Computed values

α-quartz SiO2 in No. 154, selenium substituting for oxygen, charge -1, spin 1/2, about C1 symmetry, nucleus: O with 2 Si at 1.60 to 1.61 Å, 3.47 Å from the atom with the most spin / HSE06 (remark: this charge is never the stable one) / principal ¹⁷O hyperfine value (smallest in size) -10.3 MHz / principal ¹⁷O hyperfine value (middle in size) -10.3 MHz / principal ¹⁷O hyperfine value (largest in size) -12.9 MHz / core-polarization part of the isotropic ¹⁷O hyperfine coupling 0.32 MHz
the gas-phase silylation Ta(CH3)3Cl2 + Si2H6 → Ta(SiH3)(CH3)3Cl + SiH3Cl / PBE0-D3(BJ)//ωB97X-D3(BJ) (remark: not checked against measurements) / reaction enthalpy at 298 K 92.0 kJ/mol
H-terminated Si(110), reaction Si3H8(g) + H* → SiH3* + Si2H6(g) (exchange with a surface group; the molecule's Si atom gives one of its own H atoms to the leaving group, and takes the surface's) at a surface Si atom, 1.25 nm² surface cell / transition-state theory on r2SCAN+rVV10 (remark: not checked against measurements) / log10 of the rate of crossing the barrier in s⁻¹ (from the gas at 1 Torr, per free site, 400 °C) -10.3 / log10 of the rate of crossing the barrier in s⁻¹ (from the gas at 1 Torr, per free site, 600 °C) -7.6 / log10 of the rate of crossing the barrier in s⁻¹ (from the gas at 1 Torr, per free site, 800 °C) -5.9 / log10 of the rate of crossing the barrier in s⁻¹ (from the gas at 1 Torr, per free site, 1000 °C) -4.6 / log10 of the rate constant of crossing the barrier in s⁻¹ (from the adsorbed state, 400 °C) -1.0 / log10 of the rate constant of crossing the barrier in s⁻¹ (from the adsorbed state, 600 °C) 2.0
bare Cu(111) surface, reaction Ru(tmm)(CO)3 → Ru(CO)3* + tmm* (Ru(tmm)(CO)3 = tricarbonyl(trimethylenemethane)ruthenium) at a full inhibitor layer of 2,2,6,6-tetramethyl-3,5-heptanedione (enol) (bound by Hthd → C11H19O2* + ½ H2; 1.3 per nm²), surface cell area 1.48 nm², p = 10 Pa / transition-state theory on rev-vdW-DF2//r2SCAN+rVV10 (remark: not checked against measurements; from a constrained structure, not a true saddle; the inhibitors move aside, over an unknown barrier; the top may be a constrained point on the way into the layer; with estimated vibrations) / log10 of the net rate per site in s⁻¹, ignoring competing reactions (150 °C) -10.8 / log10 of the net rate per site in s⁻¹, ignoring competing reactions (250 °C) -8.8 / log10 of the net rate per site in s⁻¹, ignoring competing reactions (350 °C) -8.1
the reaction SiF2I* → SiF2* + I* on Si-terminated PtSi(011) (axes b < a < c) / harmonic transition-state theory on optB88-vdW//rev-vdW-DF2 (remark: the same calculation in rev-vdW-DF2 missed its lab check on barriers) / log10 of the forward rate constant in s⁻¹ (200 °C) 11.5 / log10 of the forward rate constant in s⁻¹ (300 °C) 11.7 / log10 of the forward rate constant in s⁻¹ (400 °C) 11.8 / log10 of the backward rate constant in s⁻¹ (300 °C, per site at unit coverages) 8.1
reaction of NiCl2 with HCOOH to form Ni(HCOO)Cl and HCl in the gas phase / transition-state theory with Eckart tunneling on PBE0-D3(BJ)//ωB97X-D3(BJ) (remark: the same calculation in ωB97M-V missed its lab check on rates; overstated, as the saddle lies below the reactants) / log10 of the rate constant in cm³ molecule⁻¹ s⁻¹ (100 °C, high-pressure limit) -10.7 / log10 of the rate constant in cm³ molecule⁻¹ s⁻¹ (200 °C, high-pressure limit) -11.0 / log10 of the rate constant in cm³ molecule⁻¹ s⁻¹ (300 °C, high-pressure limit) -11.3 / log10 of the rate constant in cm³ molecule⁻¹ s⁻¹ (400 °C, high-pressure limit) -11.5
Hf2Si2O5N2 in non-crystalline form, reaction Si-N + NH3 → Si-NH2 + H-N of one molecule with one Si-N bond, at one 1.78 Å bond picked for a low transition state, with the attacked Si bonded to 2 O and 2 N, and the leaving N to 1 Si and 3 Hf at angles of 98°, 112° and 136° to the bond, in the product / r2SCAN+rVV10 (remark: a learned potential made the glass; other bonds change too) / distance from the attacked Si to the leaving N 3.27 Å / distance from the attacked Si to the molecule's N 1.70 Å / distance from the molecule's N to the transferred H 1.66 Å / distance from the leaving N to the transferred H 1.07 Å
Si + Cl system (two neutral atoms in free space), lowest electronic state found, relative to the separated-atom limit / scalar-relativistic PBE0 (remark: not checked against measurements) / interaction energy (0.4 Å apart) 1149.2 eV / interaction energy (0.45 Å apart) 834.7 eV / interaction energy (0.5 Å apart) 616.6 eV / interaction energy (0.6 Å apart) 358.1 eV / interaction energy (0.7 Å apart) 224.3 eV / interaction energy (0.8 Å apart) 148.8 eV
amorphous In-Ga oxide (In:Ga = 1:1), O vacancy (charge +1; the missing O was bonded to 2 In and 1 Ga; nearest metals Ga at 1.7 Å, In at 1.9 Å, In at 2.7 Å, Ga at 3.1 Å and Ga at 3.2 Å) / r2SCAN (remark: not checked against measurements; a learned potential made the glass; this form is never the stable one in HSE06) / standard deviation of the whole ESR pattern from In, Ga and H hyperfine splittings 145.0 mT / standard deviation of the whole ESR pattern from In, Ga and H hyperfine splittings (without the nucleus that adds most) 54.4 mT / participation ratio of the spin (as a share of a cell of about 180 atoms) 0.043
surface reaction AlCl3(ads) + CoCl2(ads) → AlCl4(ads) + CoCl(ads) on Al/Co-terminated CoAl(110) / harmonic transition-state theory on rev-vdW-DF2 (remark: this method missed its lab check on barriers; only an estimate, as no saddle converged) / log10 of the forward rate constant in s⁻¹ (200 °C, per site at unit coverages) 0.7 / log10 of the forward rate constant in s⁻¹ (300 °C, per site at unit coverages) 2.7 / log10 of the forward rate constant in s⁻¹ (400 °C, per site at unit coverages) 4.1
electron-impact fragmentation of ScCl2 gas into the cation ScCl⁺ and the atomic anion Cl⁻ / ωB97M-V//ωB97X-D3(BJ) (remark: not checked against measurements) / thermochemical threshold energy at 0 K 7.85 eV
organosilicate glass (SiCOH) with one methyl group to each Si (modelled as Si22C22O33H66), reaction Si-CH3 + H2 → Si-H + CH4 of one molecule with one Si-CH3 bond, at one 1.85 Å bond picked for a low product, with the attacked Si bonded to 3 O and 1 C, and the leaving C to 3 H and 1 Si at angles of 110°, 110° and 113° to the bond / r2SCAN+rVV10 (remark: the glass is a bond-switching model; other bonds change too) / zero-point correction to the transition-state energy (relative to the free gas and the empty glass) 0.14 eV